Computed values

With MACE-MPA-0 (machine-learned potential), we obtain for TaMoRuCoRh4 (Amm2) a bulk modulus K of 288 GPa.